Formula & Space group & Case & Method & Calculated energy band gap [eV] \\
\hline
BaEu2Cu6Al3 & C2/m & +1.2% biaxial strain in the (010) plane & HSE06 hybrid DFT & 0.00 \\
L21 AlCu$_{2}$Ti & - & +1.2% biaxial strain in the (111) plane & r2SCAN meta-GGA & 0.00 \\